1. stepped Pd(100) surface with a single W adatom at a close-packed step: GGA-PBEsol (remark: the same calculation in r2SCAN+rVV10 missed its lab check on metal adatoms; the adatom is metastable, as it's lower once it enters or rearranges the surface) step-foot adsorption energy, E_ads = E(slab+atom) − E(slab) − E(atom) -8.111 eV
2. stepped Ag(100) surface with a single Cr adatom at a close-packed step: r2SCAN+rVV10 (remark: this method missed its lab check on metal adatoms) step-foot adsorption energy, E_ads = E(slab+atom) − E(slab) − E(atom) -2.470 eV
3. single W atom adsorbed at the B step edge (triangular microfacet) of Os(0001): r2SCAN+rVV10 (remark: this method missed its lab check on metal adatoms) step-foot adsorption energy, E_ads = E(slab+atom) − E(slab) − E(atom) -7.550 eV
4. a single Fe adatom at a B step (with a triangular microfacet) of Rh(111): RPBE (remark: the same calculation in r2SCAN+rVV10 missed its lab check on metal adatoms) step-foot adsorption energy, E_ads = E(slab+atom) − E(slab) − E(atom) -4.218 eV